Computed values

Task: estimate the PET-OMAD-S (machine-learned potential) result for Ta2SiGe [Pmm2] (+1.5% strain along the [010] axis, no transverse cell relaxation) (remark: without LO-TO splitting).
Answer: highest optical phonon frequency at Γ 369 1/cm

Q: What does rSCAN give for lead zirconium titanium oxide (Pb2ZrTiO6) [P4mm] (remark: doubtful: it includes the strain energy of another functional's geometry)?
A: The energy per atom referenced to the I4mm structure is -8.91 meV atom⁻¹.

Task: estimate the DFT (PBEsol) result for cobalt copper gallium antimonide (CoCuGaSb) [Pmc21] (ε_biax = +2% in the (001) plane).
Answer: maximum first-shell bond length around gallium 2.583 Å and lattice strain perpendicular to the (001) planes -2.404 %

Q: What does LDA+SOC give for half-Heusler TaFeSb [F-43m] (uniaxial strain ∥ [110]: -3%)?
A: The directional harmonic mean hole mass ⟨1/m_h*⟩⁻¹ is 1.006 m₀.